Within PBEsol, a neutral Pt-on-Zn antisite defect (site 1 of 5) in intermetallic Sr2PtZn7 [No. 115] (pure-element reservoirs, 30-atom supercell) is found to have a formation energy of -0.97 eV.
A neutral S vacancy (site 4 of 4) in potassium vanadium sulfide KV5S8 [No. 12] (pure-element reservoirs, 28-atom supercell) was studied in r²SCAN (remark: doubtful: the cell, or its vacuum, may be too small for this result), where its formation energy equals 2.47 eV.
A neutral Li interstitial in SnSi3C2Ge2 [Fmm2] (32-atom cell, from the pure elements) was studied in HSE06 (remark: doubtful: it includes the strain energy of another functional's geometry), where its formation energy equals -0.42 eV.
Within PBEsol, a neutral Nb-on-Mo antisite defect in intermetallic Nb3WMo2 [No. 65] (pure-element reservoirs, 24-atom supercell) is found to have a formation energy of 0.21 eV.